Formula	Symmetry	Functional	Cell volume per atom [Å³/atom]
Cs<sub>2</sub>AsOF<sub>5</sub>	No. 107	DFT-PBEsol	20.2